{"compound": "the aqueous cleavage of the Si-Sb bond of SiH2(OH)-SbH2 (a cluster model of antimony-doped silicon) by water (helped by NH3)", "system": "3 further explicit waters, etchant at 1 mol/L, associative path", "method": "LC-ωPBE-D3(BJ)/SMD//B3LYP-D4", "remark": "this method missed its lab check", "G_rel of the product complex (25 °C, reference: infinitely separated reactants) [kJ/mol]": -43.6}
{"compound": "4H-SiC", "system": "substitutional cadmium impurity at the silicon site (Cd_Si), 4H polytype, charge +1, spin 3/2, on the hexagonal site of Si, about C3v symmetry, nucleus: Si with 4 C at 1.86 to 1.89 Å, 1.86 Å from the atom with the most spin, mean of 6 alike", "method": "HSE06", "spin-up minus spin-down electron count in the atom's Voronoi cell [electrons]": 0.007, "integrated s spin density inside the atomic PAW sphere [electrons]": -0.003, "p-orbital spin population in the atom's PAW sphere [electrons]": -0.004, "integrated d spin density inside the atomic PAW sphere [electrons]": 0.010}